Task: estimate the DFT (r2SCAN) result for cubic GaMg₃N in Pm3̄m (remark: without scattering by electrons; metallic, and in good metals electrons carry most of the heat; the lattice part leaves out scattering by electrons, so may be too high).
Answer: electronic thermal conductivity by Wiedemann Franz at 300 K 55.00 W/(m K), lattice thermal conductivity along a at 300 K by the Boltzmann equation in r2SCAN 7.96 W/(m K), lattice thermal conductivity along b at 300 K by the Boltzmann equation in r2SCAN 7.96 W/(m K), lattice thermal conductivity along c at 300 K by the Boltzmann equation in r2SCAN 7.96 W/(m K), mean lattice thermal conductivity with one isotope of each element at 300 K by the Boltzmann equation in r2SCAN 8.30 W/(m K) and lattice thermal conductivity in its best direction at 300 K by the Boltzmann equation in r2SCAN 7.96 W/(m K)

Q: What does Boltzmann equation in r2SCAN give for orthorhombic LiN in Immm (remark: without scattering by electrons; metallic, and in good metals electrons carry most of the heat; the lattice part leaves out scattering by electrons, so may be too high)?
A: The electronic thermal conductivity by Wiedemann Franz at 300 K (r2SCAN) is 33.00 W/(m K), the ratio of the best direction's lattice thermal conductivity to the worst's at 300 K by the Boltzmann equation in r2SCAN is 1.48, the lattice thermal conductivity in its worst direction at 300 K by the Boltzmann equation in r2SCAN is 8.51 W/(m K) and the mean lattice thermal conductivity in r2SCAN at 300 K is 11.15 W/(m K).